Relaxed structures from a DFT study of W substituting for Al at the Σ5 (210)[001] symmetric tilt grain boundary in CsCl-type NiAl

They can include metastable forms and reference structures, such as a clean host or a free molecule. Learned potentials proposed many of the starting structures, and made any amorphous part.

A bicrystal and its third vector (Al87Ni88W), relaxed in r2SCAN:
176
Lattice="5.7275 6.4036 0.0013 -5.7275 6.4036 0.0013 -0.0001 0.0058 28.8291" pbc="T T T"
Al -2.15 4.393 0.738
Al 0.713 4.392 0.743
Al 3.578 4.388 0.746
Al 0.715 10.796 0.743
Ni -3.578 6.173 1.604
Ni -0.722 6.173 1.604
Ni 2.144 6.169 1.605
Ni 5.011 6.169 1.604
Al 0.715 1.713 1.886
Al -2.15 8.119 1.892
Al 0.713 8.117 1.886
Al 3.578 8.116 1.88
Ni -0.721 3.606 2.628
Ni 2.141 3.607 2.635
Ni -0.713 10.011 2.635
Ni 2.149 10.009 2.63
Al -2.15 5.534 3.387
Al 0.709 5.533 3.384
Al 3.578 5.53 3.381
Al 0.719 11.937 3.384
Ni -0.722 1.106 3.915
Ni -3.585 7.515 3.93
Ni -0.715 7.515 3.928
Ni 2.15 7.509 3.917
Al -2.15 2.987 4.572
Al 0.708 2.985 4.573
Al -2.15 9.389 4.572
Al 0.72 9.389 4.573
Ni -3.58 4.885 5.267
Ni -0.719 4.885 5.267
Ni 2.143 4.882 5.252
Ni -0.715 11.285 5.252
Al -5.017 6.822 5.871
Al -2.15 6.822 5.874
Al 0.717 6.822 5.87
Al 3.578 6.821 5.867
Ni -0.724 2.322 6.477
Ni -3.588 8.729 6.477
Ni -0.712 8.729 6.475
Ni 2.151 8.726 6.478
Al -2.15 4.257 7.172
Al 0.711 4.259 7.167
Al 3.578 4.263 7.153
Al 0.717 10.663 7.167
Ni -3.588 6.192 7.815
Ni -0.711 6.192 7.815
Ni 2.152 6.195 7.809
Ni 5.004 6.195 7.808
Al 0.706 1.715 8.423
Al -2.15 8.119 8.41
Al 0.722 8.118 8.423
Al 3.578 8.122 8.429
Ni 2.151 3.647 9.052
Ni -0.714 3.651 9.092
Ni -0.723 10.05 9.052
Ni 2.142 10.055 9.094
Al -2.15 5.546 9.73
Al 0.735 5.549 9.745
Al 0.693 11.953 9.745
Al 3.578 5.553 9.756
Ni -3.574 7.477 10.331
Ni -0.725 7.477 10.33
Ni -0.727 1.082 10.367
Ni 2.155 7.486 10.368
Al -2.15 9.429 10.95
Al -2.15 2.988 10.984
Al 0.738 3.005 10.96
Al 0.69 9.409 10.959
Ni -3.587 4.863 11.675
Ni -0.713 4.863 11.675
Ni 2.183 4.883 11.765
Ni -0.755 11.286 11.765
Al -4.973 6.833 12.241
Al -2.15 6.813 12.25
Al 0.673 6.833 12.24
Al 3.578 6.824 12.35
Ni -0.68 2.335 12.806
Ni 2.108 8.738 12.807
Ni -3.524 8.766 12.788
Ni -0.775 8.766 12.787
Al -2.15 4.14 13.651
Al 0.721 4.164 13.673
Al 0.707 10.567 13.673
W 3.577 4.236 13.947
Ni -3.547 6.079 14.055
Ni -0.753 6.079 14.055
Ni 2.006 6.179 14.059
Ni 5.149 6.179 14.058
Al -3.574 8.452 15.145
Al -0.726 8.452 15.144
Al -0.713 2.028 15.179
Al 2.14 8.432 15.18
Ni 3.577 6.578 15.933
Ni -2.15 6.64 16.024
Ni -4.945 6.667 16.031
Ni 0.645 6.667 16.03
Al -3.562 4.681 16.306
Al -0.738 4.681 16.306
Al 2.088 4.703 16.289
Al -0.661 11.107 16.289
Ni -2.15 2.762 17.049
Ni -2.15 9.27 16.966
Ni 0.705 2.79 17.075
Ni 0.722 9.193 17.075
Al -0.723 0.854 17.775
Al -3.555 7.303 17.816
Al -0.745 7.303 17.815
Al 2.15 7.257 17.776
Ni -2.15 5.3 18.344
Ni 0.699 5.302 18.321
Ni 3.578 5.298 18.318
Ni 0.729 11.705 18.321
Al -0.725 3.413 18.992
Al 2.155 3.423 18.979
Al -0.727 9.826 18.979
Al 2.152 9.817 18.993
Ni 0.716 1.519 19.667
Ni -2.15 7.926 19.721
Ni 0.712 7.923 19.667
Ni 3.578 7.91 19.657
Al -3.581 5.982 20.284
Al -0.718 5.982 20.284
Al 2.146 5.977 20.274
Al 5.01 5.977 20.272
Ni -2.15 4.078 20.899
Ni 0.716 4.077 20.886
Ni 3.578 4.063 20.899
Ni 0.711 10.481 20.886
Al -0.72 2.137 21.574
Al -3.591 8.543 21.59
Al -0.709 8.543 21.588
Al 2.148 8.54 21.575
Ni -5.018 6.602 22.218
Ni -2.15 6.596 22.239
Ni 0.718 6.602 22.217
Ni 3.578 6.595 22.207
Al -3.587 4.677 22.837
Al -0.713 4.677 22.837
Al 2.146 4.679 22.842
Al -0.718 11.083 22.842
Ni -2.15 2.745 23.488
Ni 0.71 2.741 23.503
Ni -2.15 9.142 23.501
Ni 0.718 9.144 23.503
Al -0.723 0.839 24.141
Al -3.587 7.245 24.15
Al -0.712 7.245 24.148
Al 2.151 7.242 24.143
Ni -2.15 5.334 24.769
Ni 0.715 5.33 24.777
Ni 3.578 5.329 24.784
Ni 0.712 11.733 24.777
Al -0.72 3.399 25.372
Al 2.144 3.401 25.377
Al -0.716 9.804 25.377
Al 2.148 9.803 25.373
Ni 0.711 1.512 26.091
Ni -2.15 7.919 26.086
Ni 0.717 7.915 26.091
Ni 3.578 7.914 26.09
Al -3.581 5.974 26.708
Al -0.719 5.974 26.708
Al 2.145 5.971 26.712
Al 5.01 5.971 26.711
Ni -2.15 4.049 27.207
Ni 0.708 4.047 27.212
Ni 3.578 4.047 27.215
Ni 0.72 10.451 27.212
Al -0.72 2.229 28.079
Al -3.584 8.637 28.082
Al -0.716 8.637 28.081
Al 2.148 8.632 28.08
Ni -5.012 6.725 28.485
Ni -2.15 6.73 28.48
Ni 0.712 6.725 28.484
Ni 3.578 6.721 28.484

A bicrystal and its third vector (Al43Ni44W), relaxed in r2SCAN:
88
Lattice="5.7275 0 -0.0001 2.8638 6.4036 0.0043 -0.0007 0.0197 28.8169" pbc="T T T"
Al 3.579 4.402 0.747
Al 6.443 4.4 0.748
Ni 5.012 6.181 1.61
Ni 7.874 6.181 1.61
Al 3.579 1.723 1.892
Al 6.443 1.723 1.892
Ni 2.149 3.616 2.636
Ni 5.01 3.616 2.635
Al 3.579 5.543 3.388
Al 6.443 5.542 3.39
Ni 2.148 1.118 3.93
Ni 5.011 1.118 3.93
Al 3.579 2.995 4.576
Al 6.443 2.996 4.573
Ni 5.009 4.894 5.265
Ni 7.876 4.894 5.265
Al 0.715 0.424 5.874
Al 3.579 0.424 5.876
Ni 2.143 2.33 6.476
Ni 5.015 2.33 6.476
Al 3.579 4.261 7.166
Al 6.442 4.266 7.167
Ni 5.007 6.19 7.822
Ni 7.878 6.191 7.822
Al 3.579 1.718 8.412
Al 6.442 1.716 8.422
Ni 2.15 3.645 9.069
Ni 5.007 3.645 9.069
Al 3.578 5.539 9.758
Al 6.442 5.546 9.755
Ni 2.158 1.086 10.332
Ni 4.999 1.086 10.332
Al 3.578 3.01 10.983
Al 6.442 3.012 10.959
Ni 5.053 4.861 11.757
Ni 7.831 4.861 11.755
Al 0.714 0.417 12.201
Al 3.578 0.43 12.283
Ni 2.1 2.351 12.797
Ni 5.055 2.351 12.797
Al 3.578 4.185 13.678
W 6.442 4.22 13.912
Ni 4.949 6.198 14.042
Ni 7.934 6.197 14.043
Al 2.139 2.085 15.161
Al 5.016 2.085 15.161
Ni 0.714 0.28 16.034
Ni 3.578 0.27 15.969
Al 2.163 4.729 16.285
Al 4.992 4.729 16.284
Ni 6.441 2.875 16.994
Ni 3.578 2.803 17.073
Al 2.145 0.912 17.791
Al 5.01 0.912 17.791
Ni 3.578 5.327 18.314
Ni 6.441 5.338 18.316
Al 2.135 3.451 18.978
Al 5.021 3.451 18.977
Ni 0.714 1.547 19.689
Ni 3.578 1.554 19.662
Al 5.009 6.014 20.271
Al 7.874 6.014 20.271
Ni 3.578 4.113 20.874
Ni 6.442 4.105 20.892
Al 2.149 2.172 21.575
Al 5.007 2.172 21.574
Ni 0.714 0.227 22.223
Ni 3.578 0.229 22.207
Al 2.147 4.712 22.831
Al 5.009 4.712 22.831
Ni 3.578 2.778 23.491
Ni 6.442 2.775 23.492
Al 2.15 0.875 24.139
Al 5.007 0.875 24.139
Ni 3.578 5.367 24.766
Ni 6.442 5.365 24.772
Al 2.147 3.435 25.368
Al 5.009 3.435 25.368
Ni 0.715 1.548 26.079
Ni 3.578 1.547 26.085
Al 5.01 6.008 26.703
Al 7.874 6.008 26.703
Ni 3.578 4.083 27.203
Ni 6.442 4.083 27.206
Al 2.146 2.266 28.073
Al 5.011 2.266 28.073
Ni 0.715 0.357 28.475
Ni 3.578 0.358 28.475

A bicrystal and its third vector (Al21Ni22W), relaxed in r2SCAN:
44
Lattice="2.8638 0 0 0 6.4036 -0.009 0.0004 -0.0408 28.8166" pbc="T T T"
Al 0.715 4.414 0.741
Ni 2.147 6.193 1.603
Al 0.715 1.733 1.888
Ni 2.147 3.628 2.626
Al 0.715 5.554 3.383
Ni 2.147 1.127 3.928
Al 0.715 3.006 4.564
Ni 2.147 4.903 5.259
Al 0.715 0.431 5.873
Ni 2.147 2.343 6.462
Al 0.715 4.272 7.161
Ni 2.147 6.19 7.829
Al 0.715 1.723 8.396
Ni 2.147 3.644 9.061
Al 0.715 5.533 9.764
Ni 2.147 1.104 10.299
Al 0.715 3.021 10.973
Ni 2.147 4.805 11.867
Al 0.715 0.415 12.174
Ni 2.147 2.359 12.785
Ni 2.147 6.285 13.964
W 0.715 4.189 14.052
Al 2.148 2.02 15.156
Ni 0.716 0.099 15.946
Al 2.148 4.597 16.379
Ni 0.716 2.676 17.023
Al 2.148 0.771 17.767
Ni 0.716 5.225 18.342
Al 2.148 3.314 18.977
Ni 0.716 1.407 19.672
Al 2.148 5.88 20.284
Ni 0.716 3.966 20.888
Al 2.148 2.036 21.571
Ni 0.716 0.099 22.227
Al 2.148 4.582 22.83
Ni 0.716 2.65 23.489
Al 2.148 0.755 24.142
Ni 0.716 5.245 24.762
Al 2.148 3.319 25.365
Ni 0.716 1.437 26.078
Al 2.148 5.897 26.698
Ni 0.716 3.975 27.198
Al 2.148 2.158 28.069
Ni 0.716 0.25 28.468
